{"compound": "PbRbAt3(10-11) slab", "space_group": "R3c", "method": "r²SCAN+rVV10", "remark": "perhaps lowered by a distortion", "surface formation energy [J m-2]": 0.23}